DFT results

G0W0@r2SCAN (with r2SCAN's spin-orbit coupling added) gives Cd2Al2S5 (cadmium aluminum sulfide) (space group P-3m1) a calculated smallest direct gap from G0W0 with spin-orbit coupling of 2.62 eV and a lowest direct bandgap relative to the fundamental bandgap (one-shot GW with spin-orbit interaction) of 0.08 eV.
G0W0@r2SCAN (with r2SCAN's spin-orbit coupling added) gives Zr3TeO8 (space group P-1) a calculated smallest direct gap from G0W0 with spin-orbit coupling of 4.67 eV and a lowest direct bandgap relative to the fundamental bandgap (one-shot GW with spin-orbit interaction) of 0.09 eV.
G0W0@r2SCAN (with r2SCAN's spin-orbit coupling added) predicts that LiCa3AlAs2S2 (space group R3m) has a calculated smallest direct gap from G0W0 with spin-orbit coupling of 1.84 eV and a lowest direct bandgap relative to the fundamental bandgap (one-shot GW with spin-orbit interaction) of 0.20 eV.
G0W0@r2SCAN (with r2SCAN's spin-orbit coupling added) gives SnS (tin sulfide) (space group Pca2_1) a calculated smallest direct gap from G0W0 with spin-orbit coupling of 1.39 eV and a lowest direct bandgap relative to the fundamental bandgap (one-shot GW with spin-orbit interaction) of 0.00 eV.
G0W0@r2SCAN (with r2SCAN's spin-orbit coupling added) gives KBiSe2 (space group C2/c) a calculated smallest direct gap from G0W0 with spin-orbit coupling of 1.95 eV and a lowest direct bandgap relative to the fundamental bandgap (one-shot GW with spin-orbit interaction) of 0.00 eV.
G0W0@r2SCAN (with r2SCAN's spin-orbit coupling added) gives HgZn4BeTe6 (mercury zinc beryllium telluride) (space group Cm) a calculated smallest direct gap from G0W0 with spin-orbit coupling of 1.99 eV and a lowest direct bandgap relative to the fundamental bandgap (one-shot GW with spin-orbit interaction) of 0.00 eV.
G0W0@r2SCAN (with r2SCAN's spin-orbit coupling added) predicts that NaTlS3 (sodium thallium sulfide) (space group P-1) has a calculated smallest direct gap from G0W0 with spin-orbit coupling of 2.56 eV and a lowest direct bandgap relative to the fundamental bandgap (one-shot GW with spin-orbit interaction) of 0.16 eV.
G0W0@r2SCAN (with r2SCAN's spin-orbit coupling added) gives Li6AcSb3 (lithium actinium antimonide) (space group R-3m) a calculated smallest direct gap from G0W0 with spin-orbit coupling of 1.36 eV and a lowest direct bandgap relative to the fundamental bandgap (one-shot GW with spin-orbit interaction) of 0.56 eV.
G0W0@r2SCAN (with r2SCAN's spin-orbit coupling added) predicts that ZnB3N3Te (space group P-3) has a calculated smallest direct gap from G0W0 with spin-orbit coupling of 1.95 eV and a lowest direct bandgap relative to the fundamental bandgap (one-shot GW with spin-orbit interaction) of 0.00 eV.
G0W0@r2SCAN (with r2SCAN's spin-orbit coupling added) predicts that Al2SnTe (aluminum tin telluride) (space group I-42d) has a calculated smallest direct gap from G0W0 with spin-orbit coupling of 1.71 eV and a lowest direct bandgap relative to the fundamental bandgap (one-shot GW with spin-orbit interaction) of 0.05 eV.
G0W0@r2SCAN (with r2SCAN's spin-orbit coupling added) gives TiSn3O5 (titanium tin oxide) (space group Pmc2_1) a calculated smallest direct gap from G0W0 with spin-orbit coupling of 2.77 eV and a lowest direct bandgap relative to the fundamental bandgap (one-shot GW with spin-orbit interaction) of 0.03 eV.
G0W0@r2SCAN (with r2SCAN's spin-orbit coupling added) gives ordered Mg0.75Zn0.25Se (space group I-42m) a calculated smallest direct gap from G0W0 with spin-orbit coupling of 4.00 eV and a lowest direct bandgap relative to the fundamental bandgap (one-shot GW with spin-orbit interaction) of 0.00 eV.
G0W0@r2SCAN (with r2SCAN's spin-orbit coupling added) predicts that LuAlO3 (lutetium aluminum oxide) (space group Ia-3) has a calculated smallest direct gap from G0W0 with spin-orbit coupling of 7.04 eV and a lowest direct bandgap relative to the fundamental bandgap (one-shot GW with spin-orbit interaction) of 0.13 eV.
G0W0@r2SCAN (with r2SCAN's spin-orbit coupling added) predicts that HfZrSi2O8 (space group I-4m2) has a calculated smallest direct gap from G0W0 with spin-orbit coupling of 7.85 eV and a lowest direct bandgap relative to the fundamental bandgap (one-shot GW with spin-orbit interaction) of 0.39 eV.
G0W0@r2SCAN (with r2SCAN's spin-orbit coupling added) predicts that spinel CdAl2S4 (space group Fd-3m) has a calculated smallest direct gap from G0W0 with spin-orbit coupling of 4.09 eV and a lowest direct bandgap relative to the fundamental bandgap (one-shot GW with spin-orbit interaction) of 0.00 eV.
G0W0@r2SCAN (with r2SCAN's spin-orbit coupling added) predicts that CaPbS2 (calcium lead sulfide) (space group Fd-3m) has a calculated smallest direct gap from G0W0 with spin-orbit coupling of 2.81 eV and a lowest direct bandgap relative to the fundamental bandgap (one-shot GW with spin-orbit interaction) of 0.00 eV.
G0W0@r2SCAN (with r2SCAN's spin-orbit coupling added) gives Cs7Ca2H11 (cesium calcium hydride) (space group I4/mmm) a calculated smallest direct gap from G0W0 with spin-orbit coupling of 5.01 eV and a lowest direct bandgap relative to the fundamental bandgap (one-shot GW with spin-orbit interaction) of 0.00 eV.
G0W0@r2SCAN (with r2SCAN's spin-orbit coupling added) predicts that Na6HgTe3 (space group I4/mmm) has a calculated smallest direct gap from G0W0 with spin-orbit coupling of 2.28 eV and a lowest direct bandgap relative to the fundamental bandgap (one-shot GW with spin-orbit interaction) of 0.00 eV.
G0W0@r2SCAN (with r2SCAN's spin-orbit coupling added) gives ordered Sc2Te0.5S2.5 (space group C2/m) a calculated smallest direct gap from G0W0 with spin-orbit coupling of 2.09 eV and a lowest direct bandgap relative to the fundamental bandgap (one-shot GW with spin-orbit interaction) of 0.54 eV.
G0W0@r2SCAN (with r2SCAN's spin-orbit coupling added) gives RbTlBi2Se4 (rubidium thallium bismuth selenide) (space group R-3m) a calculated smallest direct gap from G0W0 with spin-orbit coupling of 0.68 eV and a lowest direct bandgap relative to the fundamental bandgap (one-shot GW with spin-orbit interaction) of 0.00 eV.
G0W0@r2SCAN (with r2SCAN's spin-orbit coupling added) predicts that ordered BeGeAs0.5P1.5 (space group C2) has a calculated smallest direct gap from G0W0 with spin-orbit coupling of 1.97 eV and a lowest direct bandgap relative to the fundamental bandgap (one-shot GW with spin-orbit interaction) of 0.32 eV.
G0W0@r2SCAN (with r2SCAN's spin-orbit coupling added) predicts that Na3Mg2NbO6 (sodium magnesium niobium oxide) (space group Fddd) has a calculated smallest direct gap from G0W0 with spin-orbit coupling of 6.39 eV and a lowest direct bandgap relative to the fundamental bandgap (one-shot GW with spin-orbit interaction) of 0.00 eV.
G0W0@r2SCAN (with r2SCAN's spin-orbit coupling added) predicts that ordered CdTe0.8S0.2 (space group R3m) has a calculated smallest direct gap from G0W0 with spin-orbit coupling of 1.11 eV and a lowest direct bandgap relative to the fundamental bandgap (one-shot GW with spin-orbit interaction) of 0.00 eV.
G0W0@r2SCAN (with r2SCAN's spin-orbit coupling added) predicts that Rb3AlO3 (rubidium aluminum oxide) (space group P2_1/c) has a calculated smallest direct gap from G0W0 with spin-orbit coupling of 4.88 eV and a lowest direct bandgap relative to the fundamental bandgap (one-shot GW with spin-orbit interaction) of 0.01 eV.